DFT results

According to vdW-DF3-opt1, Sr₃Cu₂Ge₃ (space group Cmcm) (remark: doubtful: it includes the strain energy of another functional's geometry) has a formation energy of -0.50 eV per atom.